First-principles data

ZrAuIn (space group P-62m), (10-10) surface, 12.4 Å film
functional: r2SCAN
work function: 4.00 eV

IrCo2Pt (space group P4/nmm), (100) surface, 5.6 Å film
functional: HSE06
remark: doubtful
work function: 4.90 eV

Co3Ga2Al (space group P4/mmm), (110) surface, 8.0 Å film
functional: HSE06
work function: 4.76 eV

rhombohedral Mo3V3Sb2 (space group R32, #155), (10-10) face, film thickness 8.1 Å
functional: r²SCAN+SOC
work function: 4.07 eV

CrInS3, phosphorus substitutional on sulfur (next to 1 Cr and 2 In) in a sheet, 1 in every 12 substituted
functional: PBEsol
remark: doubtful
work function: 5.85 eV

FeSi-type GaPd, (001) face, film thickness 7.3 Å
functional: HSE06
work function: 4.48 eV

tetragonal IrTiSr (space group P4/nmm, #129), (100) face, film thickness 8.6 Å
functional: LDA
work function: 2.31 eV

orthorhombic PbO2 (space group Pnma, #62), (100) face, film thickness 16.3 Å
functional: MS-B86bl
work function: 6.78 eV

Ta2VFe3 (space group P63/mmc), (10-10) surface, 8.4 Å film
functional: r2SCAN
remark: doubtful
work function: 4.39 eV

tetragonal AlAu4 (space group I4/m, #87), (100) face, film thickness 10.8 Å
functional: r²SCAN+SOC
work function: 4.96 eV

Y2NiZn (space group Fm-3m), (110) surface, 12.1 Å film
functional: r2SCAN
work function: 3.34 eV

tetragonal Ag5La4Sr (space group P4/mmm, #123), (110) face, film thickness 10.7 Å
functional: r2SCAN
remark: doubtful: the cells may differ in a second way, such as a distortion that only some of them made, so their differences needn't come from the stated change
work function: 2.81 eV

TiMnCoGe (space group F-43m), (110) surface, 8.1 Å film
functional: PBEsol
work function: 4.46 eV

ZrPt6Zn5 (space group Cmmm), (010) surface, 18.0 Å film
functional: vdW-DF2
work function: 5.11 eV

tetragonal CuAu3 (space group I4/mmm, #139), (100) face, film thickness 7.9 Å
functional: r2SCAN
work function: 4.85 eV

tetragonal Ru3VSi2 (space group P4/mmm, #123), (110) face, film thickness 8.2 Å
functional: PBEsol
work function: 4.75 eV